HSE06 predicts that B2 YRh (space group Pm-3m) has a spin moment of Rh of 0.00 μB. LAK predicts that Heusler Rh2MnGe has a spin moment of Rh of 0.61 μB and a spin moment of Mn of 3.96 μB.